Simulation summary

When iridium on a lattice site in Ge (neutral charge state with 1 unpaired electron) is calculated with r2SCAN + T-matrix and Boltzmann transport (remark: this method missed its lab check; leaves out scattering by the defect's spin or reorientation), the threshold defect concentration (lowering the lattice thermal conductivity at 300 K by 10%) is 4.5e+18 cm⁻³ and the threshold defect concentration (lowering the lattice thermal conductivity at 300 K by 50%) is 9.4e+19 cm⁻³. When the bimolecular oxidative-addition reaction between Pt(CH3)2(CO)2(g) and N2H4(g) producing Pt(CH3)2(NH2)2(CO)2(g) is calculated with ωB97X-D3(BJ), the Hirshfeld charge on the Pt in the first reactant is 0.27 e, the N-N distance (reacting bond in the second reactant) is 1.42 Å, the N-N Mayer bond order (reacting bond in the second reactant) is 1.08 and the Hirshfeld charge on the N at the reaction site in the second reactant is -0.23 e. When Al segregated to the coincidence interface between Ir(111) and TiN(001) (one impurity atom per 1.02 nm², near-coincidence match of 16:11 surface cells, in-plane rotation 4.3°, misfit accommodated by straining TiN 3.6% and 0.3%) is calculated with DFT-PBEsol (remark: not checked against measurements; an idealized interface, with no sites tried inside the TiN), the segregation energy from a substitutional site in bulk Ir (negative if bound) (most stable site) is -0.22 eV. When iridium substituting for rhodium in RhAl (space group Pm-3m) is calculated with PBEsol on r2SCAN geometries (remark: not checked against measurements), the solution energy (against bulk Ir and bulk Rh) is 0.31 eV. We ran ωB97M-V/SMD//B3LYP-D4 on H3PO4-induced splitting of SiF3-OSi(OH)3 (SiO2 model cluster) at its Si–O bond under aqueous conditions (no explicit water beyond the model, etchant concentration 1 mol·L⁻¹, associative mechanism) (remark: this method missed its lab check) and found that its electronic energy of the product complex relative to the separated reactants is -21.3 kJ/mol. We ran r2SCAN ΔSCF on r2SCAN+rVV10 geometries on a Si atom (in a molecule with no bond to the surface; bonded to O and 3 C) of intact adsorbed SiMe3(OH) on α-cristobalite SiO2(101) surface with 4.9 single silanol groups per nm² (adsorbate coverage of 0.61 per nm²) (remark: its lab check passed, but had no case like this) and found that its core-level Si 2p3/2 binding energy (from the vacuum level of the adsorbate-free surface, calibrated to one measured line) is 106.62 eV, its core-level Si 2p3/2 binding-energy shift (relative to the substrate's own line) is -2.02 eV, its initial-state part of the Si 2p3/2 shift (relative to the substrate's own line) is -1.84 eV and its final-state (screening) part of the Si 2p3/2 shift (relative to the substrate's own line) is -0.18 eV. When vacancy-mediated migration of zinc in NbN (space group P-6m2) (replacing nitrogen, with a nitrogen-site vacancy as its partner) is calculated with DFT-r2SCAN, the Bader charge of Zn (at the transition state) is -0.82 e, the magnetic moment of Zn (at the transition state) is 0 μB, the relaxation volume (at the transition state) is 13.5 Å³, the shortest Zn-Nb distance (at the transition state) is 2.31 Å and the shortest Zn-N distance (at the transition state) is 2.95 Å. When the gas-phase ligand exchange PtF6 + SiCl4 → PtClF5 + SiCl3F is calculated with PBE0-D3(BJ) on a saddle from the learned potential OrbMol-v2 (remark: not checked against measurements; DFT didn't confirm this saddle; strong spin-orbit coupling is left out), the transition-state electronic energy relative to the separated reactants (triplet path, step 1 of 2) is -13.7 kJ/mol. When a Ga atom (bonded to 5 O; 2.84 Å from the defect) at interstitial H (charge -1; as H on metal; nearest metals Ga at 1.7 Å, Ga at 1.9 Å, Ga at 2.8 Å, Ga at 2.9 Å and In at 3.3 Å) in amorphous InGaZnO_x (In/Ga/Zn molar ratio 3/2/1) is calculated with DFT-r2SCAN (remark: such values missed their lab check; a learned potential made the glass; usually not the lowest form at this charge), the quadrupole coupling C_Q of ⁷¹Ga is 13.5 MHz and the field-gradient asymmetry η is 0.79. We ran rev-vdW-DF2 on the band of the Mo-O stretch of O bonded to Mo (one mode per cell) at the reacting site after the step O-H* + O-MoO2Cl* → (O)2MoO2* + HCl (earlier: MoO2Cl2 binds at O-H and loses Cl as HCl) on hydroxylated (-111) face of monoclinic-phase HfO2 with singly coordinated OH at 2.3 nm⁻² and bridging OH at 2.3 nm⁻² (cell area 1.3 nm²) (remark: such values missed their lab check in r2SCAN+rVV10; other bonds also changed, which the equation doesn't show; the product may have lower forms) and found that its harmonic wavenumber is 983 cm-1. We ran RPBE on rescaled r2SCAN geometries on Br trapped at a vacancy of Ni in Ni2Si (space group Pnma) (the lowest of the inequivalent Ni sites, Br next to 9 Ni and 1 Si, one Si atom moved from its own site to a site of Ni, including the vacancy's formation, Br taken from HBr with release of H2, removed Ni referred to the pure element) (remark: not checked against measurements) and found that its solution energy (without zero-point energy) is 6.15 eV and its solution energy (with zero-point energy from r2SCAN) is 6.15 eV. When a nitrogen vacancy defect adjacent to beryllium substituting for boron in h-BN (space group P6_3/mmc) (experimental lattice parameters, q = +1, S = 1/2, approximately Cs symmetry) is calculated with DFT-HSE06 (remark: this charge is never the stable one), the net spin on all the B atoms is 0.80 electrons, the net spin on all the Be atoms is 0.06 electrons and the net spin on all the N atoms is 0.14 electrons. We ran DFT-HSE06 on titanium substituting for silicon adjacent to beryllium substituting for silicon in 4H-SiC (at the h site of Si and the k site of Si, spin moment 2 μB in charge state 0 and 1 μB in charge state -1) (remark: the spin is unsure; such values missed their lab check) and found that its relaxation energy (charge 0, from the geometry of charge -1) is 0.34 eV, its Huang Rhys factor (charge 0, from the geometry of charge -1) is 6.3, its effective phonon energy (charge 0, along the 0/-1 configuration coordinate) is 45 meV, its relaxation energy (charge -1, from the geometry of charge 0) is 0.51 eV, its Huang Rhys factor (charge -1, from the geometry of charge 0) is 6.8 and its effective phonon energy (charge -1, along the 0/-1 configuration coordinate) is 69 meV. We ran r2SCAN+rVV10 on polar orthorhombic (Pca21) Hf0.5Zr0.5O2 with La on 12.5% of the cation sites and F on 6.25% of the anion sites (stress-free, one quasi-random Hf14Zr14La4O60F4 cell) (remark: not checked against measurements) and found that its mean optical permittivity is 4.70. We ran PBE0-D3(BJ)//ωB97X-D3(BJ) on the gas-phase dissociative ionization e⁻ + GeCl3(NMe2) → GeCl3 + NMe2⁺ (rearranged) + 2 e⁻ (remark: not checked against measurements) and found that its thermochemical threshold energy at 0 K is 8.79 eV. When yttrium substituting for zirconium adjacent to niobium substituting for zirconium in baddeleyite (ZrO2) (charge -1, spin 1/2, about C1 symmetry, nucleus: Y with 7 O at 2.18 to 2.37 Å, part of the defect, 3.33 Å from the atom with the most spin) is calculated with DD-PBE0 on HSE06 geometries (remark: hardly checked against measurements for such a metal; the isotropic part lacks core polarization), the isotropic ⁸⁹Y hyperfine coupling a is -1.59 MHz and the axial ⁸⁹Y hyperfine coupling b (A∥ = a + 2b) is -0.17 MHz. We ran ωB97M-V/C-PCM//B3LYP-D4 on H3PO4-induced splitting of TaO(OH)2-OTaO(OH)2 (Ta2O5 model cluster) at its Ta–O bond under aqueous conditions (1 further explicit water, etchant at 1 mol/L, an alternative to the lowest path found, a path on which the metal first binds the new group) (remark: this method missed its lab check; the metal has fewer neighbors than in many solids, so may react far more easily than its film; the metal may hold too few waters; ωB97M-V's barriers on metals are below measured ones; forms with a further bridge, which can be much lower, were left out) and found that its Gibbs energy barrier at 25 °C (largest rise from the reactants or any minimum reached first) is 90.2 kJ/mol. We ran harmonic transition-state theory on r2SCAN+rVV10//rev-vdW-DF2 on the reaction AlH2(EtCp)* → AlH2* + (EtCp)* on Al/Ru-terminated RuAl(110) (remark: the same calculation in rev-vdW-DF2 missed its lab check on barriers; close to its periodic image, so may depend on the cell's size; the barrier may be too low, as DFT didn't follow the whole path; the slab's lower magnetic state isn't used) and found that its log10 of the backward rate constant in s⁻¹ (300 °C, per site at unit coverages) is 3.2 and its log10 of the reaction probability per collision from the gas (300 °C) is 0.0. When the aqueous reduction [PtCl(OH)3(H2O)2] + 2 e⁻ → [PtCl(OH)3]²⁻ + 2 H2O is calculated with ωB97M-V/SMD//B3LYP-D4 with 12 explicit outer waters (remark: the method's mean absolute error on like measurements is 0.19 V), the standard reduction potential vs SHE is 0.53 V. When an O atom (bonded to 3 In and 1 Ga at 1.96 to 2.28 Å) in amorphous In-Ga oxide (In:Ga = 2:1) (defect-free, quenched sample 4) is calculated with HSE06 on r2SCAN geometries (remark: such values missed their lab check; a learned potential made the glass), the quadrupole coupling C_Q of ¹⁷O is -2.17 MHz. We ran PBE0-D3(BJ)//ωB97X-D3(BJ) on the gas-phase oxidative addition Mo(EtCp)2 + H2 → MoH2(EtCp)2 (remark: the same calculation in ωB97M-V missed its lab check on activation energies) and found that its activation enthalpy at 298 K (from separated reactants, triplet path) is 65.5 kJ/mol. We ran DFT-r2SCAN on hafnium substituting for indium adjacent to gallium substituting for indium in bixbyite In2O3 (space group Ia-3) (charge state +1, on the In site with 6 O neighbors at 2.18 Å and the In site with 6 O neighbors at 2.13–2.23 Å) and found that its Bader charge of O (one atom 3.1 Å from the defect's centre) is -1.29 e, its Bader charge of O (one atom 3.6 Å from the defect's centre) is -1.28 e, its Bader charge of O (mean over 2 atoms 3.7 Å from the defect's centre) is -1.30 e, its Bader charge of In (one atom 3.8 Å from the defect's centre) is 1.93 e, its Bader charge of O (mean over 2 atoms 3.9 Å from the defect's centre) is -1.31 e and its Bader charge of In (one atom 3.9 Å from the defect's centre) is 1.95 e. We ran RPBE at r2SCAN's lattice on sulfur substituting for oxygen adjacent to magnesium substituting for gallium in β-Ga2O3 (+3 charge state, on 6-fold gallium and 3-fold oxygen sites, in C1 symmetry) and found that its mean distance from S to 2 O neighbours (for the defect's S) is 1.621 Å. We ran spin-polarized r2SCAN+rVV10 on geometries relaxed without spin on (001)-oriented polar orthorhombic Hf0.5Zr0.5O2 (space group Pca2_1) between short-circuited tantalum-terminated TaN(111) electrodes (8 cation planes thick, ordered alloy, rock-salt TaN strained to fit the film, abrupt single-domain model, polarization counted from cubic fluorite, with 1/2 F added for each outermost cation at its top interface, at the bottom electrode) (remark: the same calculation in r2SCAN+rVV10 missed its lab check; an electrode reconstructed; includes any change in the interface's bonding) and found that its change in the electron barrier on polarization switching (pointing away from the electrode minus toward it) is -0.80 eV. We ran DFT-r2SCAN on Pd_Ti in a-Ti35Al15N50 (arithmetic mean over sites) (remark: not checked against measurements; a learned potential made the glass; some hops differ from the host atom's; only 1 site gave a value; sites were chosen for an easy hop of the host's atom) and found that its binding energy to a neighbouring Ti vacancy (positive if they attract) is -0.23 eV and its activation energy of the vacancy hop relative to Ti's own (barrier difference less binding) is 0.15 eV. When vanadium substituting for aluminum in yttrium aluminum garnet (Y3Al5O12) (lattice site of multiplicity 16 and Wyckoff letter a, bonded to 6 O, bond lengths averaging 1.92 Å) is calculated with r2SCAN with HSE06 band edges (remark: this method missed its lab check on levels), the zero phonon line (hole capture at charge 0) is 3.19 eV, the relaxation energy (hole capture at charge 0) is 1.03 eV, the mean phonon energy (hole capture at charge 0) is 79 meV, the lower bound on the Huang Rhys factor (hole capture at charge 0) is 13.1, the classical barrier to nonradiative capture (hole capture at charge 0) is 1.13 eV and the emission width at 300 K (hole capture at charge 0) is 0.70 eV. We ran DFT-r2SCAN on a gallium vacancy defect adjacent to sulfur substituting for nitrogen in GaN (charge -1, C1 but nearly Cs symmetry, local vibrational mode: the highest of 4, in a phonon gap) (remark: its lab check passed, but had no case like this) and found that its isotope shift of the harmonic wavenumber (³⁴S in place of ³²S at the defect's S) is -3.8 cm-1. We ran rev-vdW-DF2 on SiCl4 on Si-terminated CoSi2(111) with 9.0 Cl atoms per nm² preadsorbed (surface cell area 1.12 nm²) (remark: this method missed its lab check on clean surfaces; the surface itself rearranges; may include a further rebuilding of the surface) and found that its adsorption energy (negative if bound) is -0.33 eV and its change in adsorption energy from the clean surface (positive if weaker) is 0.07 eV. When one Ca atom on free-standing monolayer 1H-MoSe2 with two neighbouring empty Se columns (where it lands, in a periodic sheet of 77 atoms) is calculated with HSE06+rVV10 on r2SCAN+rVV10 geometries, the highest filled level relative to the vacuum (on the atom's side) is -5.13 eV and the lowest empty level relative to the vacuum (on the atom's side) is -4.14 eV. We ran HSE06 (relaxed in HSE06) on an O vacancy in amorphous In-Y oxide (In:Y = 5:1) (mean over sites, Fermi level at the conduction band minimum, against ½O2) (remark: a learned potential made the glass; not checked against measurements) and found that its formation energy (charge +2) is 2.90 eV. We ran RPBE//rev-vdW-DF2 on hydrogen loss from adsorbed SiH3N(CH3)2 (SiH3N(CH3)2* → SiH2N(CH3)2* + H*) on the Si-terminated C54-TiSi2(111) slab carrying 1.7 preadsorbed C6H6/nm² (surface cell area 1.82 nm²) (remark: the clean surface's cell may differ in width) and found that its energy of the transition state less that on the clean surface, both relative to the gas is 0.04 eV. We ran optB88-vdW//rev-vdW-DF2 on the reaction IrCp(CO)2* → Ir(CO)2* + (Cp)* on Ir(211) precovered with 7.7 O per nm² (surface cell area 1.82 nm²) (remark: the same calculation in rev-vdW-DF2 missed its lab check on clean surfaces' barriers; an adsorbed state may be short-lived; the barrier may be too high, as the path starts above the reactants' lowest state; no saddle was found on the path) and found that its energy of the proposed path's top above the adsorbed reactant is 0.36 eV.